Calculated properties

Crystal	Space group	Functional	Result
chalcopyrite ZnGeSb$_{2}$	I$\bar{4}$2d	G0W0 from r2SCAN	G₀W₀ valence-band complexity factor 1.0; m$_{h}$* (G0W0, lightest direction) 0.27 m0; maximum directional hole effective mass (G₀W₀) 0.30 m0; assured hole Fermi-surface complexity factor N$_{v}$*K* at the G₀W₀ level 1.0; assured G0W0 hole DOS effective mass 0.28 m0
BeGa2S4	I-4	G0W0 from r2SCAN	G₀W₀ valence-band complexity factor 1.9; m$_{h}$* (G0W0, lightest direction) 0.81 m0; maximum directional hole effective mass (G₀W₀) 1.11 m0; assured hole Fermi-surface complexity factor N$_{v}$*K* at the G₀W₀ level 1.9; assured G0W0 hole DOS effective mass 1.37 m0
rhombohedral InScS$_{2}$	R$\bar{3}$m	G0W0 from r2SCAN	G₀W₀ valence-band complexity factor 1.7; m$_{h}$* (G0W0, lightest direction) 0.15 m0; maximum directional hole effective mass (G₀W₀) 0.88 m0; assured hole Fermi-surface complexity factor N$_{v}$*K* at the G₀W₀ level 1.7; assured G0W0 hole DOS effective mass 0.49 m0
tetragonal PbSr$_{3}$SeS$_{3}$	P4/nmm	G0W0 from r2SCAN	G₀W₀ valence-band complexity factor 11.1; m$_{h}$* (G0W0, lightest direction) 0.11 m0; assured hole Fermi-surface complexity factor N$_{v}$*K* at the G₀W₀ level 11.1; assured G0W0 hole DOS effective mass 0.85 m0
thiogallate-type cadmium aluminum sulfide	-	G0W0 from r2SCAN	G₀W₀ valence-band complexity factor 6.2; m$_{h}$* (G0W0, lightest direction) 2.28 m0; maximum directional hole effective mass (G₀W₀) 2.46 m0; assured hole Fermi-surface complexity factor N$_{v}$*K* at the G₀W₀ level 2.6; assured G0W0 hole DOS effective mass 4.23 m0
hexagonal zinc metatitanate	-	G0W0 from r2SCAN	G₀W₀ valence-band complexity factor 7.6; m$_{h}$* (G0W0, lightest direction) 1.54 m0; maximum directional hole effective mass (G₀W₀) 1.63 m0; assured hole Fermi-surface complexity factor N$_{v}$*K* at the G₀W₀ level 6.7; assured G0W0 hole DOS effective mass 5.14 m0
cubic TiHfRa$_{2}$O$_{6}$	Fm$\bar{3}$m	G0W0 from r2SCAN	G₀W₀ valence-band complexity factor 2.0; m$_{h}$* (G0W0, lightest direction) 1.55 m0; maximum directional hole effective mass (G₀W₀) 1.55 m0; assured hole Fermi-surface complexity factor N$_{v}$*K* at the G₀W₀ level 2.0; assured G0W0 hole DOS effective mass 2.45 m0
HgCd2SeS2	Cmc21	G0W0 from r2SCAN	G₀W₀ valence-band complexity factor 1.0; m$_{h}$* (G0W0, lightest direction) 0.87 m0; maximum directional hole effective mass (G₀W₀) 1.21 m0; assured hole Fermi-surface complexity factor N$_{v}$*K* at the G₀W₀ level 1.0; assured G0W0 hole DOS effective mass 1.03 m0
orthorhombic InMg$_{2}$SbTe$_{2}$	Pmn2$_{1}$	G0W0 from r2SCAN	G₀W₀ valence-band complexity factor 3.2; m$_{h}$* (G0W0, lightest direction) 0.12 m0; maximum directional hole effective mass (G₀W₀) 23.67 m0; assured hole Fermi-surface complexity factor N$_{v}$*K* at the G₀W₀ level 3.2; assured G0W0 hole DOS effective mass 0.66 m0
orthorhombic GeSi$_{3}$C$_{4}$	Pmn2$_{1}$	G0W0 from r2SCAN	G₀W₀ valence-band complexity factor 1.7; m$_{h}$* (G0W0, lightest direction) 0.86 m0; maximum directional hole effective mass (G₀W₀) 1.42 m0; assured hole Fermi-surface complexity factor N$_{v}$*K* at the G₀W₀ level 1.7; assured G0W0 hole DOS effective mass 1.45 m0
tetragonal Be$_{2}$Si$_{2}$C$_{3}$	P4$_{2}$/nmc	G0W0 from r2SCAN	G₀W₀ valence-band complexity factor 6.9; m$_{h}$* (G0W0, lightest direction) 0.81 m0; maximum directional hole effective mass (G₀W₀) 1.90 m0; assured hole Fermi-surface complexity factor N$_{v}$*K* at the G₀W₀ level 6.9; assured G0W0 hole DOS effective mass 3.62 m0